HSE06 predicts that a gallium dangling bond back-bonded to three nitrogen atoms near the interface of SiO$_2$ on polar GaN faces (0.7 Å into the GaN from interface 1, the Ga face, (0001), of GaN against SiO2, total charge 0, reaction: among the atoms of Ga-H + HCl, a step that breaks Ga-H and O-H and forms Ga-Cl and H-H) (remark: one path at one site in one model; a more direct path may be much lower; not checked against measurements) has an energy of the activated complex (ref. charge-neutral passivated site alone and free HCl) of 0.26 eV.